Simulation summary

DD-r2SCAN run on 4H-silicon carbide, Ge–F complex (GeSi–FC), charge-state-specific ground-state geometry (remark: not checked against measurements) finished: lowest of the three principal elastic dipole components, charge +1, Fermi level pinned to the VBM (positive = lattice dilation) = -1.9 eV, intermediate principal value of the elastic dipole tensor (positive = expansive) for charge state +1, Fermi level at the VBM = 9.3 eV, maximum eigenvalue of the elastic dipole tensor Pij for q = +1 and EF = E_VBM (positive = expansive) = 21.5 eV